First-principles data

compound & symmetry & case & method & remark & lowest optical phonon at the zone centre (negative if imaginary) [cm⁻¹] \\
\hline
Y2S2Se & Immm, No. 71 & - & PET-OMAD-S (machine-learned potential) & - & 55.72 \\
PdNi2Tl & P4/mmm, No. 123 & - & HSE06 hybrid DFT & doubtful & 83.75 \\
PSN (Pb2ScNbO6) & P4/mmm, No. 123 & - & MACE-MPA-0 (machine-learned potential) & - & -208.9 \\
Ni2AgCuIn2 & P3m1, No. 156 & - & SevenNet-l3i5 (machine-learned potential) & - & 70.22 \\
AlBiO3 & C2/m, No. 12 & (001)-plane biaxial strain: +1% & DFT (PBEsol) & - & 68.79 \\
CuCd2GaTe4 & I-42m & - & SevenNet-0 (machine-learned potential) & - & 40.17 \\
Al5N2P3 & R3m, No. 160 & in the Al5N2As3 lattice & r2SCAN meta-GGA & - & 85.21 \\
bismuth(III) fluoride (BiF3) & Cmcm, No. 63 & - & PBEsol+D3(BJ) & - & 49.69 \\